formula; case; functional; remark; NQCC C_Q for ¹⁷O [MHz]
amorphous InGaZnO4 (cooled at 270 K/ps); O atom (bonded to 1 Ga and 2 Zn at 1.82 to 1.97 Å), defect-free, quenched sample 2; LAK on r²SCAN geometries; "such values missed their lab check; a learned potential made the glass"; 4.01